Computed values

At the HSE06 level, Cu2 O6 Pb1 Te1 (P1, #1) shows a largest unsigned sphere-projected magnetic moment among copper sites of 0.74 μB. According to r2SCAN+rVV10, Br2 O2 Pb2 Zn1 (C2/m, #12) has a magnitude of the Br quadrupole coupling constant of 38.4 MHz and a highest ν_NQR(Br) of 19.2 MHz. According to r2SCAN+SOC, S4 Ta1 Tl1 (C2/c, #15) has an Eg (r2SCAN+SOC) of 1.20 eV. At the r2SCAN+rVV10 level, Al1 Ga1 Se3 Te1 Zn1 (P1, #1) shows an enthalpy of formation of -0.76 eV/atom. According to r2SCAN, Pd2AgBi2 (Immm) has a principal EFG component Vzz at the Bi site of -11.3 ×10²¹ V/m², an EFG asymmetry parameter η at the Bi site of 0.78, a magnitude of the Bi quadrupole coupling constant of 115 MHz and a highest ν_NQR(Bi) of 18.2 MHz. According to r2SCAN, Ba4 O12 Pd1 Re2 (C2/m, #12) has a calculated bandgap energy of 1.45 eV. According to r2SCAN+SOC, Ni2Pt (C2/m) has a magneto-crystalline anisotropy energy density K_MCA of 4.54 MJ/m³, a magnetic anisotropy energy (MAE) of 0.53 meV per magnetic atom, a magnetocrystalline anisotropy field μ₀H_A of 18 T, a κ (magnetic hardness) of 3.77, a BH_max limit of 80 kJ/m³ and a spin-only saturation magnetization μ₀M_s of 0.63 T. According to r2SCAN, Ag6 Au1 Pt1 (P4/mmm, #123) has a plasma energy ħω_p of 6.66 eV, a Fermi-surface rms average of vF of 11.5 ×10⁵ m/s, a λ × ρ0 of 13.5 ×10⁻¹⁶ Ω m², a minimum plasma frequency of 6.65 eV, a maximum plasma frequency of 6.68 eV and a resistivity–mean free path product along the best axis of 13.4 ×10⁻¹⁶ Ω m². According to r2SCAN+U, Fe2 O11 V3 Zn1 (P-1, #2) has an occupation n_3d per Zn atom of 9.9, a zinc 3d band centre (filled states only, valence band top at zero) of -5.61 eV, an occupation n_3d per Fe atom of 5.9, an iron 3d band centre (filled states only, valence band top at zero) of -5.37 eV, an occupation n_3d per V atom of 2.9 and a vanadium 3d band centre (filled states only, valence band top at zero) of -4.97 eV. According to r2SCAN, In2 N1 Ti6 (P-3m1, #164) has a 11 component of the elastic stiffness tensor in Voigt notation of 200 GPa, a 12 component of the elastic stiffness tensor in Voigt notation of 74.2 GPa, a 13 component of the elastic stiffness tensor in Voigt notation of 69.1 GPa, a 33 component of the elastic stiffness tensor in Voigt notation of 252 GPa, a 44 component of the elastic stiffness tensor in Voigt notation of 63.5 GPa and a 14 component of the elastic stiffness tensor in Voigt notation of -14.5 GPa. According to r2SCAN+U shifted to the HSE06 gap, Ca1 Mn2 O12 Si4 (P1, #1) has a calculated onset energy in excess of the band gap Eg of 0.06 eV, an optical absorption edge at 10 μm⁻¹ (direct transitions only) of 5.02 eV, a coefficient of direct absorption for 589 nm light of 0.00 per μm and a limiting efficiency of a 0.5-micrometre-thick solar cell based on the direct absorption spectrum of 8.9 %. According to r2SCAN, Pr2Fe2Si2C (C2/m) has a bulk modulus K of 88 GPa. At the r2SCAN+U+rVV10 level, Fe(NH3)2C2O4 (C2/c, #15) shows a magnetization M of 0.00 μB/atom. At the r2SCAN+U level, NaCa2VF8 (Cmmm) shows an average spin moment per V atom including induced moments of 2 μB. At the r2SCAN+rVV10 level, C11H10Cl2CuIN2S2 (P-1, #2) shows a shortest Cu–I bond length of 2.61 Å. According to r2SCAN, Ti3PtC2 (P63/mmc) has an unscreened Drude ħω_p of 3.94 eV, a smallest eigenvalue of the unscreened plasma frequency tensor of 3.27 eV, a lowest-energy plasmon of 11.35 eV, an absorptance averaged over the solar spectrum in the opaque limit of 45 %, a daylight transmittance of a 10 nm film of 24 % and a spectral extent of optical hyperbolicity of 0.00 eV. According to r2SCAN, Nb2 Se3 (P2_1/m, #11) has an occupation n_4d per Nb atom of 4.2, a centroid of the occupied Nb 4d PDOS (EF = 0) of -2.79 eV, an occupation n_4p per Se atom of 4.3 and a centroid of the occupied Se 4p PDOS (EF = 0) of -3.83 eV. At the r2SCAN level, Pd3 Se4 (Fd-3m, #227) shows an unscreened Drude ħω_p of 2.82 eV, a lowest-energy plasmon of 5.49 eV, a −Re(ε)/Im(ε) at a wavelength of 633 nm of 0.28, an absorptance averaged over the solar spectrum in the opaque limit of 41 %, a daylight transmittance of a 10 nm film of 28 % and a mean imaginary part of the interband dielectric function from 800 to 2500 nm of 36. According to r2SCAN, Rh3 Zn5 (I4/mmm, #139) has a ρλ figure of merit along the worst transport axis of 20.3 ×10⁻¹⁶ Ω m². At the r2SCAN level, Mn1 Ru5 V2 (I4/mmm, #139) shows an unscreened Drude ħω_p of 5.73 eV, a smallest eigenvalue of the unscreened plasma frequency tensor of 5.62 eV, a lowest-energy plasmon of 9.91 eV, a −Re(ε)/Im(ε) at a wavelength of 633 nm of 0.22, an absorptance averaged over the solar spectrum in the opaque limit of 28 % and a daylight transmittance of a 10 nm film of 10 %. According to r2SCAN, S4 Se3 Y8 (C2/m, #12) has an occupation n_4d per Y atom of 2.2, an occupation n_4p per Se atom of 4.6, a centroid of the occupied Se 4p PDOS (EF = 0) of -5.23 eV, an occupation n_3p per S atom of 4.6 and a centroid of the occupied S 3p PDOS (EF = 0) of -5.56 eV. According to r2SCAN, Th2Zn17-type Sm2Fe15Al2 has a shear modulus μ of 63.1 GPa, a modulus of elasticity in tension of 161 GPa, a Poisson's ratio σ of 0.28, a density ρ of 7.33 g/cm^3, a bulk modulus B of 120 GPa and a universal elastic anisotropy index of 0.02. According to r2SCAN, Ni13 Zn3 (Amm2, #38) has a Js of 0.48 T and a spin polarization of the density of states at the Fermi level of -67 %. At the r2SCAN+rVV10 shifted to the HSE06 gap level, Na3 Nd1 Se6 Tb2 (C2/m, #12) (remark: 4f levels left out) shows an optical absorption edge at 1 μm⁻¹ (direct transitions only) of 3.42 eV, a calculated onset energy in excess of the band gap Eg of 0.86 eV, an optical absorption edge at 10 μm⁻¹ (direct transitions only) of 3.50 eV, a coefficient of direct absorption for 589 nm light of 0.00 per μm and a limiting efficiency of a 0.5-micrometre-thick solar cell based on the direct absorption spectrum of 1.3 %.